At the r²SCAN level, CuInSnS4 in Imma shows a bulk modulus B0 of 78 GPa.